Computed values

Formula; Case; Method; Remark; Quadrupole coupling C_Q of ¹⁷O [MHz]
amorphous InGaZnO4 with a low mass density of 4.75 g cm⁻³; O atom (bonded to 4 Zn at 1.94 to 2.05 Å), defect-free, quenched sample 4; LAK on r2SCAN geometries; "such values missed their lab check; a learned potential made the glass"; -2.33